Simulation summary

GaBN2 (space group P-62m, hexagonal), at 2 GPa | r²SCAN+rVV10 | orientationally averaged effective hole mass (harmonic average): 1.153 m₀